Calculated properties

| Formula | Symmetry | System | Method | Remark | Result |
|---|---|---|---|---|---|
| polar orthorhombic (Pca21) Hf0.5Zr0.5O2 with Tb on 18.8% of the cation sites and compensating vacancies on 4.69% of the O sites | - | stress-free, one quasi-random Hf13Zr13Tb6O61 cell, uniform polarization reversal with oxygen crossing the cation planes, through Pbcm | HSE06 on r2SCAN+rVV10 geometries | not checked against measurements; the polar phase is strongly distorted; a more distorted form of the stress-free polar phase is lower | switching barrier Eb 139.1 meV per formula unit |
| the reaction Ir(MeCp)(chd)* → Ir(MeCp)* + chd* on Ir(111) precovered with 3.7 NH per nm² | - | 1.61 nm² cell, chd: 1,3-cyclohexadiene | rev-vdW-DF2 | this method missed its lab check on clean surfaces' barriers; the layer has a lower arrangement that the search missed; the search may have missed a lower arrangement of the layer; the path may rise further; only an estimate, as no saddle converged | activation energy from the adsorbed reactant 1.02 eV; transition-state energy referenced to the vapor-phase reactant 0.08 eV |
| decomposition of SiH3N(CH3)2* into SiH2N(CH3)2* and H* over Si-terminated C54 TiSi2(111) with CH3 preadsorbed at 8.8 × 10¹⁴ cm⁻² | - | periodic surface cell of 1.36 square nanometres | rev-vdW-DF2 | the barrier may be far too high, as the path may not begin at the reactant's lowest pose; the surface itself rearranges; the layer rearranges into a higher form than its reference, and a lower one may exist; may include a further rebuilding of the surface | transition-state Si–H bond length for the bond being broken 2.04 angstrom; magnitude of the imaginary frequency at the transition state in the rigid-slab approximation 410 cm-1; net charge on the adsorbate at the saddle point (Bader partitioning) -0.46 e; ZPE(TS) − ZPE(reactant state) -0.04 eV |
| aqueous-phase [Pb(C2H4NO2)2] | - | distorted seesaw, singlet, ligand bound by 2 amine N and 2 carboxyl O; ligand, in any protonation state: glycinate | B3LYP-D4/C-PCM with no outer waters | - | bond distance d(N–H) for the H with the most positive atomic charge 1.022 angstrom; zero-point energy correction 364.4 kJ mol⁻¹; CN of Pb 4 |
| GeH4 on a chlorinated rutile TiO2(110) slab with 2.6 terminal and 2.6 bridging Cl per square nanometre | - | not dissociated, surface concentration 0.87E14 cm-2 | r2SCAN+rVV10 | at best metastable, as a reacted form is lower in r2SCAN+rVV10 | total Bader charge summed over the adsorbate atoms, net of nuclear charge 0.07 e; adsorbate-induced shift of the vacuum level -0.34 eV |
| orthorhombic Si2CN4 | Aea2 | titanium in an interstitial position | DD-RSH-CAM | a lower state may be missing; less sure for a partly filled d or f shell; the carriers may be the host's own; a charge may not be stable; this method missed its lab check | (-2/-4) CTL above the VBM 6.91 eV; (-2/-4) CTL below the CBM 0.55 eV |
| an extra Y atom in phosphosilicate glass with one P to eight Si | - | charge 0, mean over cells' lowest sites | r2SCAN meta-GGA | this method missed its lab check; the glass is a bond-switching model | nearest-neighbour distance from Y 2.08 angstrom |
| a-InZnO (In:Zn = 1:2) | - | O atom (bonded to 1 In and 3 Zn; 2.74 Å from the defect) at interstitial H (charge -1; as H on metal; nearest metals Zn at 1.6 Å, In at 2.2 Å, Zn at 2.4 Å, In at 3.1 Å and Zn at 3.1 Å) | LAK on r2SCAN geometries | such values missed their lab check; a learned potential made the glass; usually not the lowest form at this charge | ¹⁷O quadrupolar coupling constant C_Q -2.35 MHz |
| bare Ru(0001) surface | - | band of the Ru-F stretch of F bonded to Ru and W (2 modes per cell) at the reacting site after the step WF4* → WF3* + F* (earlier: WF6 dissociates at its bond to F, then the fragment gives F to the face), slab model with a cell area of 1.0 nm² | rev-vdW-DF2 | such values missed their lab check in r2SCAN+rVV10; the product may have lower forms | intensity-weighted centroid of the harmonic frequencies 311 cm-1 |
| orthorhombic ZrSi2 | Cmcm | yttrium diffusion via vacancies, on Zr's site, paired with a Zr vacancy, axes c < a < b | r2SCAN meta-GGA | not checked against measurements; activation energies built on it missed their lab check | Em in the (010) plane 4.95 eV; upper bound on the 3D migration barrier 5.61 eV; highest saddle-point energy for solute jumps, relative to the most stable solute–vacancy pair 4.95 eV |
| extra Ca atom in phosphosilicate glass with one P to eight Si | - | q = +1, midgap Fermi level, mean over the most stable site in each supercell | PBEsol on r2SCAN geometries | not checked against measurements; the glass is a bond-switching model; charge or spin leaves the guest in some cells | solution energy with bulk calcium as the reference state -1.34 eV; solution energy relative to a free calcium atom -3.44 eV |
| HfZrO4 | Pc | Si on Hf's site next to a vacancy of Hf, polar orthorhombic phase, Hf and Zr in alternate (001) planes, charge -4, C1 symmetry, atom: the defect's Si, with 4 O and 1 Zr as neighbours | r2SCAN meta-GGA | - | largest eigenvalue of the on-site force-constant matrix (all other atoms held fixed) 59.4 eV/Å²; self-force constant along the middle principal axis with the rest of the lattice frozen 37.6 eV/Å²; on-site IFC (softest axis, other atoms fixed) 25.2 eV/Å² |
| first intermediate in the aqueous cleavage of the B-O bond of B(OH)F-OSi(OH)3 (a cluster model of borosilicate glass) by HF with HCl | - | 3 further explicit waters, etchant at 1 mol/L, its parts already together, associative path; at this point: adduct | ωB97M-V/SMD//B3LYP-D4 | - | B–O(leaving group) Wiberg bond index 0.79; partial charge on the central B from IAO population analysis 1.02 e; net atomic charge of the leaving O from IAO population analysis -0.91 e |
| a-InGaO (In:Ga = 3:1) | - | Ga atom (bonded to 5 O at 1.88 to 2.04 Å), undefected host, quenched structure no. 8 | r2SCAN meta-GGA | such values missed their lab check; a learned potential made the glass | ⁷¹Ga quadrupolar coupling constant C_Q 18.2 MHz; ηQ 0.53 |
| hexagonal Co | P63/mmc | oxygen atoms inserted at random interstitial positions, c = 3.1/100 per lattice site, FM starting guess, static ions, averaged over current directions, 1/ρ = 1/ρ_↑ + 1/ρ_↓ | LDA + Kubo-Greenwood on PBEsol geometries | not checked against measurements; spin mixing could raise it; functionals differ widely on it | residual resistivity ρ0 39.7 uOhm cm; residual resistivity per unit defect concentration 13 μΩ cm per % of sites |
| SiO2 on a 4H-SiC(11-20) substrate | - | O vacancy (charge 0; 2.0 Å into the amorphous SiO2 from the interface; nearest its centre are Si at 1.4 Å, Si at 1.6 Å and O at 2.1 Å) in a stack | PBEsol on HSE06 geometries | atoms' shifts narrowly missed their lab check; one small model of the interface | defect-induced C 1s core-level binding-energy shift without final-state effects, for an individual atom 3.7 Å from the defect centre -0.01 eV; defect-induced O 1s core-level binding-energy shift without final-state effects, for an individual atom 3.9 Å from the defect centre -0.03 eV; defect-induced O 1s core-level binding-energy shift without final-state effects, for an individual atom 4.0 Å from the defect centre 0.01 eV; defect-induced O 1s core-level binding-energy shift without final-state effects, for an individual atom 4.1 Å from the defect centre 0.00 eV; defect-induced Si 2p core-level binding-energy shift without final-state effects, for an individual atom 4.1 Å from the defect centre -0.03 eV |
| SiHCl2 adsorbed on Si-terminated MnP-type RhSi(011) (axes b < a < c) precovered with 8.8 Cl per nm² | - | 1.58 nm² cell | rev-vdW-DF2 | the layer rearranges into a higher form than its reference, and a lower one may exist; an adsorbed state may be short-lived | shortest Cl–Si bond length between adsorbate and surface 2.23 angstrom; shortest Si–Rh bond length between adsorbate and surface 2.32 angstrom; shortest H–Rh bond length between adsorbate and surface 1.83 angstrom; largest Cl-Si bond length inside the adsorbate 2.35 angstrom; length of the Si–H bond in the adsorbed state 1.61 angstrom |
| C-type Sc2O3 | - | lithium substitutional on scandium, at the 8a Wyckoff position with 6 O nearest neighbours, average distance 2.12 Å | r2SCAN with HSE06 band edges + a polaron self-interaction correction | such peaks were too low in GaN | luminescence band maximum for radiative capture of an electron by the defect with charge -1 3.25 eV |
| 4H-SiC | P63mc | Ga on Si's site next to interstitial O, 4H polytype, charge 0, spin 1/2, on the quasi-cubic site of Si, about Cs symmetry, nucleus: O with 1 C at 1.35 Å, 1 Si at 1.65 Å and 1 Ga at 2.01 Å, part of the defect, 1.35 Å from the atom with the most spin | HSE06 hybrid DFT | - | ¹⁷O isotropic hyperfine coupling constant -28.5 MHz; axial component of the ¹⁷O hyperfine tensor, (A∥ − A_iso)/2 -17.6 MHz; electric quadrupole interaction constant eQV_zz/h of O-17 8.16 MHz; quadrupolar asymmetry parameter ηQ 0.76; spin density integrated over the atom's Voronoi cell 0.096 electrons; integrated s spin density inside the atomic PAW sphere 0.003 electrons |
| Ge(001)-(2×1):H surface, apart from the reacting sites | - | reaction SiHCl3(g) → SiHCl2* + Cl* (dissociative adsorption; SiHCl2 goes to the Ge atom and Cl to the B atom) at the two atoms of one dimer (bare Ge and bare B), 2.56 nm² simulation cell | r2SCAN+rVV10 | its electronic state is in doubt | zero-point vibrational energy (ZPVE) correction to the reaction energy of the product relative to the separated reactants 0.00 eV |
| perovskite CaTiO3 with 1 C for Ti in 8 formula units | - | stress-free, space group P1 | r2SCAN+rVV10 | not checked against measurements | Ti-site ECoN 5.4; maximum Ti displacement from the ideal position 0.18 angstrom; average distance from C to its bonded neighbors 1.288 angstrom; minimum bond length around C 1.282 angstrom; C-site ECoN 3; maximum C displacement from the ideal position 1.09 angstrom |
| wurtzite GaN with In on 8.33% of the cation sites | - | (0001) film at +3% biaxial strain, one quasi-random Ga44In4N48 cell, lowest unconstrained path found for polarization reversal in 48 formula units | r2SCAN meta-GGA | not checked against measurements | switching barrier Eb 98.0 meV per formula unit |
| orthorhombic TiSi | Pnma | P at a vacancy trap on the Si sublattice, P coordinated by 2 Si and 7 Ti, vacancy formation energy included, P from PH3 releasing H2, removed Si referenced to elemental Si | PBEsol on rescaled r2SCAN geometries | not checked against measurements | dissolution energy neglecting zero-point vibrations -0.58 eV; dissolution energy with r2SCAN zero-point correction -0.75 eV |
| aqueous OH⁻ cleavage of the Si-Sb bond of the SiF3-SbH2 cluster, a model of antimony-doped silicon | - | extra explicit waters: 3, etchant: 1 M, mechanism: associative | PBE0-D3(BJ)/SMD//B3LYP-D4 | this method missed its lab check | relative free energy of the product complex (PC) at 25 °C, with the sum of the isolated reactants set to zero -126.3 kJ mol⁻¹ |